Computed values

## amorphous indium-gallium oxide (3:1 In:Ga), O atom (bonded to 2 In and 1 Ga; 3.27 Å from the defect) at an O vacancy (charge 0; the missing O was bonded to 3 In and 1 Ga; nearest metals In at 1.7 Å, In at 2.0 Å, Ga at 2.4 Å, In at 2.7 Å and In at 3.6 Å)
r²SCAN results
remark: such values missed their lab check; a learned potential made the glass
¹⁷O quadrupole coupling C_Q (eQV_zz/h): 4.23 MHz
ηQ: 0.34

## perovskite (KTaO3)_8 containing 1 substitutional Na at K positions, stress-free, space group Pm-3m, pseudocubic axes a ≤ b ≤ c
r2SCAN+rVV10 results
remark: not checked against measurements
cell parameter a: 3.977 Å
cell length b: 3.977 Å
unit cell parameter c: 3.977 Å
volume per f.u.: 62.88 Å^3
mean bridging-anion bond angle between neighbouring octahedra: 179.6 degrees

## GaAs (space group F-43m) doped with 6.9×10²⁰ cm⁻³ Sb occupying 3.12% of the As sublattice, periodic dopants in the neutral charge state, lattice vectors of the r2SCAN-relaxed undoped host, spin-orbit effects omitted
TASK on r2SCAN geometries results
remark: not checked against measurements
VBM shift upon doping, with host-core alignment: 0.048 eV
fraction of spectral weight preserved at the valence band edge: 98 %
atom-projected weight of Sb at the valence band edge EV: 5.9 %
change in CBM energy due to doping, with the host atom cores as reference: 0.017 eV
Bloch spectral weight of the CB edge: 93 %
atom-projected weight of Sb at the conduction band edge EC: 0.5 %

## the reaction Ni(CH2CHCH2)2* → Ni(CH2CHCH2)(CH2CHCH)* + H* on Ni-terminated δ-Ni2Si(100) (axes b < a < c) precovered with 2.9 CH2CHCH2 per nm², 1.05 nm² cell
r2SCAN+rVV10//rev-vdW-DF2 results
remark: the same calculation in rev-vdW-DF2 missed its lab check on clean surfaces' barriers; the layer rearranges into a higher form than its reference, and a lower one may exist
activation barrier relative to the adsorbed reactant: 0.68 eV
transition-state energy referenced to the vapour-phase reactant: -0.34 eV

## amorphous InGaZnO4 quenched at 3 K/ps, O atom (neighbours Ga at 1.86 Å (which has 5 O), In at 2.10 Å (5 O), In at 2.10 Å (5 O); 2.57 Å from the defect) at an O vacancy (charge 0; the missing O was bonded to 3 In and 1 Zn; nearest metals In at 1.4 Å, In at 2.0 Å, In at 2.7 Å, Zn at 2.7 Å and Ga at 3.1 Å)
r2SCAN with half a core hole results
remark: such values missed their lab check; a learned potential made the glass; it may ionize in a larger cell
chemical shift of the O K absorption edge onset vs. the same atom with the defect absent: -0.34 eV
E_centroid(with defect) − E_centroid(without defect) for the same atom's O K-edge absorption: -0.22 eV

## bare rhodium (111) substrate, band of the bend of CH bonded to two C and Co (mixed with the C-C stretch of CH bonded to two C and Co; the highest in wavenumber of 6 such; 2 modes per cell) at the reacting site after the step CoCp(CO)2 → Co(C5H5)(CO)* + CO*, cell area 1.0 nm²
r2SCAN+rVV10 results
remark: the product may have lower forms
relative weight of the specified vibration in the band: 59 %

## monoclinic hafnium oxide in P2_1/c, lanthanum replacing hafnium neighboring tin replacing hafnium (LaHf–SnHf), charge -1, atom: O with 1 Sn at 1.97 Å, 1 Hf at 2.06 Å and 1 La at 2.26 Å, 2.0 Å from the defect
HSE06 ΔSCF on r2SCAN geometries results
remark: such values missed their lab check
O 1s XPS chemical shift vs. the equivalent site in the defect-free crystal: -0.36 eV
O 1s core-level shift with respect to the site-averaged pristine bulk value: -0.62 eV

## GaMe3 adsorbed on bare tetragonal SrTiO3(001), TiO2-ended, coverage 0.83 per nm², intact
r2SCAN+rVV10 results
remark: the real surface's reconstruction is left out
shortest bond from adsorbate C to surface Ti: 2.58 Å
shortest bond from adsorbate Ga to surface O: 1.98 Å
largest change in Ga–C bond distance upon adsorption: 0.082 Å
largest change in C–H bond distance upon adsorption: 0.011 Å

## the reaction HCOOH* → COOH* + H* on Ir(211) precovered with 1.6 (MeCp) per nm², 1.82 nm² cell
harmonic transition-state theory on RPBE//rev-vdW-DF2 results
log₁₀ of the forward rate constant kf (s⁻¹) at 200 °C: 11.1
log₁₀ of the forward rate constant kf (s⁻¹) at 300 °C: 11.3
log₁₀ of the forward rate constant kf (s⁻¹) at 400 °C: 11.5
log10 of the reverse rate constant in s⁻¹ at 300 °C, per site at unit coverages: 1.8

## bare NiSi(010), in the setting Pnma, whose b is the shortest axis, surface Si atom (bonded to H, 4 Ni and Si; 0.2 Å above the adsorbate-free surface's top heavy atom) beside reacted BuSH (split into C4H9S (on Si) and H (on Si)), coverage 0.89 per nm²
r2SCAN ΔSCF on r2SCAN+rVV10 geometries results
remark: its lab check passed, but had no case like this; the thin slab distorts; the surface is metastable, as it has a lower form; other products may be lower
Si 2p3/2 BE (vs. EF, one-point calibration to experiment): 99.14 eV
ΔBE(Si 2p3/2) vs. the substrate peak: -0.42 eV
initial-state part of BE(Si 2p3/2) − BE(substrate Si 2p3/2): -0.53 eV
screening component of the substrate-referenced silicon 2p3/2 binding-energy shift: 0.11 eV

## aluminum arsenide in F-43m, PKA on the Al sublattice, primary knock-on atom with 4 bonds to arsenic, 0 K simulation cell of 144 atoms, launched roughly 3° off [110] and 38° from head-on toward a bonded neighbor, launch line passing 0.2 Å from the aluminum atom 4.0 Å ahead
r2SCAN molecular dynamics results
remark: not checked against measurements; from the kinematics of one head-on collision with a free atom
kinematic threshold energy Eth of incident Xe ions for any lasting lattice damage: 20.2 eV
threshold electron energy for any lasting knock-on damage: 125 keV

## Br atom transfer from adsorbed SiBr3N(CH3)2 to the Si-terminated Mo5Si3(110) surface, leaving SiBr2N(CH3)2*
harmonic transition-state theory on r2SCAN+rVV10//rev-vdW-DF2 results
remark: the same calculation in rev-vdW-DF2 missed its lab check on barriers
log₁₀ of the forward rate constant kf (s⁻¹) at 200 °C: 8.0
log₁₀ of the forward rate constant kf (s⁻¹) at 300 °C: 8.7
log₁₀ of the forward rate constant kf (s⁻¹) at 400 °C: 9.2
log10 of the reverse rate constant in s⁻¹ at 300 °C, per site at unit coverages: -6.3
log10 of the fraction of gas-phase collisions with the surface that lead to reaction at 300 °C: -3.7

## Mo2C in Pbcn, Pd migration by the vacancy mechanism, on Mo's site, paired with a vacancy of Mo, axes a < c < b, rich limits set by the pure elements or spontaneous vacancies, ignoring other compounds
optB86b-vdW on r2SCAN geometries results
remark: the same calculation in r2SCAN missed its lab check; diffusion in real samples may be far faster
Ea for diffusion, equilibrium cv, Mo-rich: 5.19 eV
Ea for diffusion, equilibrium cv, C-rich: 4.91 eV

## bare W(110), Cl atom (bonded to 3 W of the surface) of the adsorbed product of the step AlCl3 → AlCl2* + Cl*, coverage 0.88 per nm²
PBEsol ΔSCF on r2SCAN+rVV10 geometries results
remark: its lab check passed, but had no case like this; the product may have lower forms
Cl 2p3/2 BE (vs. EF, one-point calibration to experiment): 199.66 eV

## 3C-SiC(001)-2×1, otherwise covered with H, reaction SiH2(g) + CH3* → CH2(SiH3)* (insertion in a surface bond) at a surface Si atom, neighbouring Si atom carrying H, lateral cell area 1.52 nm²
r2SCAN+rVV10 results
remark: a structure isn't fully relaxed
ZPE correction to the apparent activation barrier, measured from the separated reactants: 0.02 eV
ZPE correction to the adsorption energy of the unreacted adsorbed state: 0.08 eV
change in the product's energy relative to the separated reactants on including ZPE: 0.11 eV

## clean rutile TiO2(110), ordered monolayer of the sulfonic acid C12H26O3S (R-SO3H → RSO3* + H*, R = dodecyl, H* on a surface anion), Γ = 5.23 molecules nm⁻², 2/cell
BEEF-vdW on rev-vdW-DF2 geometries results
remark: not checked against measurements; sensitive to the slab's thickness; not every molecule is bonded to the surface; protons moved, so the layer isn't quite the equation's product
grafting energy per molecule from the vapour onto the ungrafted surface (favourable when negative): -1.72 eV

## reaction of Nb(CH3)3Cl2 with HI to form Nb(CH3)3ClI and HCl in the gas phase
ωB97M-V//ωB97X-D3(BJ) results
remark: this method missed its lab check on activation energies
H(TS) − H(separated reactants) at 298 K on the singlet (S = 0) surface: 55.7 kJ mol⁻¹

## Te-substituted 2H-MoS2 (P63/mmc, 1% of S replaced, N_Te = 3.7×10²⁰ cm⁻³), bulk layered structure, periodically repeated neutral impurities, r2SCAN+rVV10 lattice of the pure host, spin-orbit coupling not included
TASK on r2SCAN+rVV10 geometries results
remark: the same calculation in HSE06 missed its lab check; other states lie between the host-like edges; the band edge that is followed isn't the host's outermost in this method
calculated energy gap change due to doping, between the band edges of host character: -0.019 eV

## hydroxylated α-Al2O3(0001) slab carrying 15.3 bridging OH groups per square nanometre, reaction O-H* + YCp3 → O-Y(C5H5)2* + CpH (first ligand exchange), 1.37 nm² supercell
HSE06-D3(BJ)//r2SCAN+rVV10 results
calculated initial band gap Eg of the thin slab with its surface states: 5.65 eV
slab HOMO energy vs. vacuum before reaction: -6.32 eV
pre-reaction slab LUMO (vs. vacuum): -0.67 eV
calculated thin-slab Eg including surface states after reaction and desorption of any gaseous byproduct: 3.79 eV
vacuum-aligned highest occupied eigenvalue of the slab in the final state without any gas-phase product: -5.47 eV
position of the reacted slab's lowest empty electronic state relative to E_vac after release of any product gas: -1.67 eV

## ZrCl4 adsorbate on α-quartz SiO2(0001) with 9.7 F atoms nm⁻², undissociated, 0.70 molecules/nm²
rev-vdW-DF2//r2SCAN+rVV10 results
remark: not checked against measurements
E_ads (negative for stable adsorption): -0.34 eV

## ZrSiO4 in I41/amd, Al on Si's site next to interstitial H, charge 0, C1 symmetry, local vibrational mode: the 2nd highest of 4, a bend or wag of H across its bond to O
RPBE at r2SCAN's lattice results
remark: may lie within the host's longitudinal optical band
harmonic frequency ω: 1129 cm^-1

## bare Ru(0001), band of the in-plane vibration of H bonded to three Ru (the higher in wavenumber of 2 such; one mode per cell) at the reacting site before the step NMe2* + H* → HNMe2 (earlier: HNMe2 dissociates at a bond to H), 1.0 nm² cell
r2SCAN+rVV10 results
remark: not checked against measurements
per-cell infrared absorption intensity for light polarized normal to the surface: 0.2 km/mol

## (0001) surface of hexagonal La2O3, initially bare, after adsorbing 5.8 HCl per square nanometre, removal of one surface atom as H2O(g), 1.20 nm² surface cell
HSE06//r2SCAN+rVV10 results
remark: not checked against measurements; a rebuilt layer, which a real surface needn't reach; an upper bound
removal energy at the easiest site found, with any ligands taken from the surface: 1.10 eV

## zinc oxide, arsenic replacing oxygen (AsO), net spin moment: 2 μB for charge +1, 1 μB for charge 0
HSE results
(+1/0) charge transition level above the VBM: 1.35 eV
(+1/0) charge transition level below the CBM: 1.20 eV